{"compound": "Ca2Mg2SiGe", "space_group": "Imma", "method": "DFT (PBEsol)", "excess enthalpy over a mechanical mixture of P4/nmm CaMgGe and P4/nmm CaMgSi [meV/atom]": 0.026}